W2Mo5, (0001) slab, ~13 Å thick ({111} of the parent cubic lattice) | DFT (PBEsol) | density of states within about 0.2 eV of the Fermi level 0.785 states/eV per atom
MoP in P-6m2, (11-20) surface, 6.4 Å film | DFT (PBEsol) | work function 4.60 eV
barium disilicide in #191, (11-20) facet, film 12.3 angstroms in thickness | DFT-LDA | work function 3.25 eV
indium in #194, (10-10) facet, film 5.7 angstroms in thickness | DFT (PBEsol) | mean distance to the nearest neighbour 3.206 Å | distance between the film's outermost nuclei 3.996 Å | shortest distance between two atoms 3.197 Å
VSn3S8 in #164, two-dimensional structure, 2-layer slab | DFT-LDA (remark: doubtful: the cells may differ in a second way, such as a distortion that only some of them made, so their differences needn't come from the stated change) | work function 6.23 eV
YScInN3 in P3m1, (11-20) surface, 8.3 Å film | r2SCAN meta-GGA | ionization potential 3.62 eV
Ti3IrSi4 in Pm, Bi substituting for Si (site 4 of 4), 12.5% Bi | r2SCAN meta-GGA | density of states within about 0.4 eV of the Fermi level 0.552 states/eV per atom
GaAl5N6 in #157 | HSE03 | calculated widest gap near the Fermi level 4.942 eV | calculated gap between filled and empty levels 4.942 eV
Ga2AlSbAs2 in #119 | DFT (PBEsol) | volume 24.6 Å³ per atom
scandium aluminate in #161, (11-20) facet, film 7.6 angstroms in thickness | DFT (PBE) (remark: doubtful: it includes the strain energy of another functional's geometry) | surface energy 1.41 J/m²
boron nitride in #187, two-dimensional structure, 2-layer slab | rSCAN (remark: doubtful) | ionization potential 6.14 eV
chromium silicon telluride in #148 | rev-vdW-DF2 | mean electron mass 0.97 electron masses
NaCl-type erbium phosphide, (001) facet, film 5.6 angstroms in thickness | r2SCAN meta-GGA (remark: not the ground state) | net moment 1.49 μB per atom
hexagonal sodium bismuthide in #194, (0001) facet, film 14.4 angstroms in thickness | DFT (PBEsol) | surface energy 0.27 J/m²
ZrO2 in Pca21, (100) surface, 10.4 Å film | DFT (PBE) | electron affinity 3.65 eV [experimental value: ZrO2 (phase not stated): electron affinity 2.4 eV]
W2HfMoSe8 in #1 | rev-vdW-DF2 | volume 21.2 Å³ per atom
LiNbO3-type magnesium metasilicate | rigid-ion Morse (force field) | bulk modulus 208 GPa [experimental value: MgSiO3 (perovskite (orthorhombic), Pnma): bulk modulus 246.4 GPa (298 K, adiabatic)]
ordered Ge1.5Si1.5N4 in #166, neutral Ge vacancy (6-fold site), 28-atom supercell | DFT (PBE) (remark: doubtful) | net spin moment of the cell 4 μB
ZnCdIn4O8 in F-43m | MACE-MPA-0+D3(BJ) (machine-learned potential) | shear modulus (Hill average) 48.56 GPa | Young's modulus (Hill average) 130.3 GPa | highest zone-centre vibration of the computed cell 612.9 cm⁻¹ | Poisson's ratio (Hill average) 0.342 | longitudinal speed of sound in a polycrystal 5.498 km/s | transverse speed of sound in a polycrystal 2.697 km/s
Ge2Sb2Se2Te3 in Cm | DFT (PBE) | mean distance from Te to its 5 nearest neighbours 3.070 Å
YInGa4Al2N8 in #6 | revPBE (remark: doubtful: it includes the strain energy of another functional's geometry) | energy of formation -0.46 eV per atom
tantalum disilicide in #153, neutral interstitial N, 27-atom supercell | DFT (PBE) | largest shift of a host atom 0.320 Å
Zn6Ga2AlBN8 in #1 | PET-OMAD-S+D3(BJ) (machine-learned potential) | bulk modulus 104 GPa
GaAlNAs in P3m1, (11-20) surface, 7.0 Å film | PET-OMat-S (machine-learned potential) | surface energy -0.02 J/m²
B3N2P in #156, (11-20) facet, film 5.5 angstroms in thickness | DFT (PBE) (remark: doubtful: it includes the strain energy of another functional's geometry) | surface energy -0.14 J/m²
rock-salt tantalum carbide | MACE-MPA-0 (machine-learned potential) | longitudinal speed of sound in a polycrystal 6.833 km/s | transverse speed of sound in a polycrystal 3.860 km/s | elastic Debye temperature 571.9 K [experimental value: Debye temperature 489 K (calorimetric, computed per mole of metal atoms only, low-temperature specific heat)]
wurtzite aluminum nitride in #186 | GW (G0W0 from PBE) | calculated band gap 5.62 eV [experimental value: band gap 6.2 eV (adamantine, 300 K)]
Ba3ZrSn2O9 in #164, neutral Sn vacancy, 45-site supercell, all Δμ = 0 relative to the elemental phases | AM05 (remark: doubtful: it includes the strain energy of another functional's geometry) | defect formation energy 10.80 eV
SiC3 in Imm2 | r2SCAN meta-GGA | volume 8.1 Å³ per atom
In2BPSb2 in #156, (11-20) facet, film 8.4 angstroms in thickness | PBE+D3(BJ) | electron affinity 4.18 eV
PdNiGe2 in #31, (100) facet, film 7.0 angstroms in thickness | DFT-LDA | work function 4.82 eV
PtPdTe2Se2 in #156 | DFT (PBEsol) | density of states within about 0.4 eV of the Fermi level 0.383 states/eV per atom